Simulation summary

DFT-HSE06 run on ZnBe4S5 [R3m] finished: computed least direct gap = 4.73 eV, density = 2.82 g/cm³
DFT-r2SCAN run on SrWMoO7 [Aem2] finished: bulk modulus = 21 GPa
DFT-r2SCAN run on TiFeBe4 [P-3m1] finished: density = 3.94 g/cm³, cohesive energy = 4.30 eV/atom, states at Fermi level = 0.34 per eV per atom
r2SCAN+rVV10 run on BeMnSe2 [I-42d] finished: formation energy = -0.9 eV per atom
DFT-r2SCAN run on Cs2LiScSb2 [P-4m2] finished: volume = 37 Å³ per atom
derived from G0W0 with the Bethe-Salpeter equation (from r2SCAN) run on Rb2Ac2SeS3 [R3m] finished: computed mismatch between the optical gap and 3.9 eV = 0.15 eV
r2SCAN+rVV10 run on Li4Cd5Bi5 [R3m] finished: volume = 28 Å³ per atom
DFT-PBE run on RbTiCl3 [P-6m2] finished: density = 2.95 g/cm³, energy above competing phases = 24 meV/atom, cohesive energy = 3.78 eV/atom